DFT results

* MnN2Sr in P2_1/c, no. 14: r2SCAN meta-GGA bulk over shear modulus 3.33, longitudinal sound speed 5.12 km/s, transverse sound speed 2.37 km/s, mean sound speed 2.67 km/s, Debye temperature 326 K, minimum lattice thermal conductivity 0.93 W/(m K)